crystal & space group & system & theory & result \\
\hline
CuHg$_{2}$AlTe$_{4}$ & I-42m & - & HSE & calculated band gap 0.92 eV \\
PtSi64 & R-3m & interstitial Ni & the study of a defect (r2SCAN, against HSE06's band edges) & defect's formation energy in mid-gap, under the growth that favours it 1.29 eV; interstitial's formation energy in mid-gap, from its element 0.23 eV \\
(001) YTaGe surface & P4/nmm & - & r2SCAN+rVV10 & surface energy 1.15 J/m2 \\
(010) NiGa$_{7}$Al$_{24}$N$_{32}$ surface & Cm & - & r²SCAN & surface energy 2.44 J/m2 \\
AgIn$_{3}$As$_{2}$S$_{2}$ & P-4m2 & - & DD-RSH-CAM with spin-orbit coupling & calculated excess of the least direct gap over the band gap by DD-RSH-CAM 0.00 eV \\
YNiAl2 & Cmcm & (010) surface, no spin & r²SCAN & surface energy 1.44 J/m2 \\
MnPd$_{7}$ & Fm-3m & - & r²SCAN & largest atomic moment 4.27 μB; magnetisation 0.63 T; size of the spin polarisation at Fermi level 56 %; lead of parallel spins over the best other order 24 meV per magnetic atom \\
Tl$_{2}$SeS & Fmmm & - & r2SCAN+rVV10 & calculated band gap 0.30 eV \\
HfFeAl & Cmcm & (010) surface & r²SCAN & surface energy 2.11 J/m2 \\
Sc2AsSe & P63/mmc & - & r²SCAN & shear modulus 59 GPa; Young's modulus 145 GPa \\
BaMg$_{2}$(PO$_{4}$)$_{2}$ & P-3 & - & r²SCAN & electronic permittivity by r2SCAN 2.37 \\
Zr$_{15}$N$_{16}$ & P-1 & O$_{i}$ & r²SCAN & binding energy of one added O atom 1.08 eV; volume that one added O atom takes up 12.0 Å³; change of the cell's net moment with one O atom added 0.00 μB \\
Bi$_{16}$AlO$_{18}$(SO$_{3}$)$_{7}$F & P1 & no spin & HSE & calculated least direct gap 3.68 eV; density 7.48 g/cm³ \\
BiIn$_{31}$O$_{48}$ & R3 & - & r2SCANh & calculated band gap with spin-orbit coupling 1.61 eV; density 7.40 g/cm³; energy above competing phases 29 meV/atom \\
InSiTe$_{3}$ & P-31m & - & r²SCAN & formation energy -0.31 eV/atom \\
Ge$_{3}$TeSe$_{2}$ & P3m1 & - & r2SCAN+rVV10 & flatness of the equilibrium shape 1.09 \\